Simulation summary

## Cu10Al3 (space group P6_3/m)
r2SCAN results
spectral width of the indefinite-permittivity range: 0.00 eV
mean imaginary part of the interband dielectric function from 800 to 2500 nm: 28

## Sc4Ni2Ir (space group R-3m)
r2SCAN results
spectral width of the indefinite-permittivity range: 0.00 eV
mean imaginary part of the interband dielectric function from 800 to 2500 nm: 38

## Hf4InC2Bi (space group P-6m2)
r2SCAN results
spectral width of the indefinite-permittivity range: 0.00 eV
mean imaginary part of the interband dielectric function from 800 to 2500 nm: 34

## RhAuBi4 (space group P4/mmm)
r2SCAN+rVV10 results
spectral width of the indefinite-permittivity range: 0.00 eV
mean imaginary part of the interband dielectric function from 800 to 2500 nm: 44

## LaPdAl (space group P-62m)
r2SCAN results
spectral width of the indefinite-permittivity range: 0.00 eV
mean imaginary part of the interband dielectric function from 800 to 2500 nm: 39

## La8RhAg2 (space group C2/m)
r2SCAN results
spectral width of the indefinite-permittivity range: 0.00 eV
mean imaginary part of the interband dielectric function from 800 to 2500 nm: 53

## In6GaSn (space group P-1)
r2SCAN results
spectral width of the indefinite-permittivity range: 0.00 eV
mean imaginary part of the interband dielectric function from 800 to 2500 nm: 36

## Sr3Ag2Sn7 (space group P2/m)
r2SCAN results
spectral width of the indefinite-permittivity range: 0.00 eV
mean imaginary part of the interband dielectric function from 800 to 2500 nm: 51

## Sc4C2AsS (space group P-6m2)
r2SCAN results
spectral width of the indefinite-permittivity range: 0.59 eV
mean imaginary part of the interband dielectric function from 800 to 2500 nm: 6.6

## PrNi5 (space group P6/mmm)
r2SCAN results
spectral width of the indefinite-permittivity range: 0.00 eV
mean imaginary part of the interband dielectric function from 800 to 2500 nm: 45

## CaMg2Cu2Si2 (space group R-3m)
r2SCAN results
spectral width of the indefinite-permittivity range: 0.13 eV
mean imaginary part of the interband dielectric function from 800 to 2500 nm: 4.3

## BaCaPt10 (space group Pmmm)
r2SCAN results
spectral width of the indefinite-permittivity range: 0.00 eV
mean imaginary part of the interband dielectric function from 800 to 2500 nm: 49